Calculated properties

formula	space group	theory	result
tetragonal Al2GaNb	I-4m2	r²SCAN	Nb-4d N(EF) per eV per Nb atom 0.49; Ga-4s N(EF) per eV per Ga atom 0.002; Ga-4p N(EF) per eV per Ga atom 0.024; Al-3p N(EF) per eV per Al atom 0.019
CoGaAlO4	P41	r2SCAN+U	max. atomic-sphere spin moment ms 2.58 Bohr magnetons; relative energy of the lowest-lying non-altermagnetic spin structure (lowest altermagnet taken as zero) -6.3 meV per magnetic atom
rhombohedral PdLaO3	R-3c	r²SCAN	number of 5d electrons per lanthanum atom in filled states 1.1; La 5d-band center vs. EF (occupied states) -4.20 eV; number of 4f electrons per lanthanum atom in filled states 0.2; La 4f-band center vs. EF (occupied states) -3.33 eV; number of 4d electrons per palladium atom in filled states 8.2; Pd 4d-band center vs. EF (occupied states) -3.77 eV
hexagonal SnGaRh3Ca	P-6m2	r²SCAN	reflectance at 450 nm 52 %; reflectance at 550 nm 65 %; reflectance at 633 nm 65 %; reflectance at 650 nm 64 %
monoclinic AlPdLa4	P21/m	r²SCAN	electric field gradient Vzz at Pd -13.1 ×10²¹ V/m²; η of the EFG at Pd 0.91; size of the Pd NMR quadrupolar coupling CQ 209 MHz; max. NQR freq. (Pd) 56.2 MHz; electric field gradient Vzz at Al 0.65 ×10²¹ V/m²; η of the EFG at Al 0.89
monoclinic InBeKF6	P21/m	r²SCAN	number of 2p electrons per fluorine atom in filled states 5.6; centroid of the occupied F 2p PDOS (E_VBM = 0) -1.39 eV
orthorhombic Y2CN3I	Cmmm	r²SCAN	b-axis electron effective mass 0.44 mₑ; electron effective mass along [001] 0.73 mₑ; me* along a 1.3 mₑ
tetragonal Pt2CaSi2	P4/nmm	r²SCAN	shortest Pt–Si distance 2.41 angstrom; shortest Ca–Pt distance 3.18 angstrom